Calculated properties

According to HSE06, Sc4CoAu2Ga (space group R-3m, #166) has a volume per atom of 18.3 Å³ per atom.

At the HSE06 level, MgIr2Al2 (space group Pmmn) (remark: doubtful: it includes the strain energy of another functional's geometry) shows a heat of formation of -0.73 eV/atom.